DFT results

Calculations on MgCdSnSe2S (space group Cm) with mBEEF (remark: doubtful: it includes the strain energy of another functional's geometry) yield an excess enthalpy over a mechanical mixture of P3m1 MgCdSnS3 and P3m1 MgCdSnSe3 of 5.156 meV atom⁻¹. With LDA, we obtain for MgCdSnSeS2 (space group #8) (remark: doubtful: it includes the strain energy of another functional's geometry) an excess enthalpy over a mechanical mixture of P3m1 MgCdSnS3 and P3m1 MgCdSnSe3 of 5.897 meV atom⁻¹.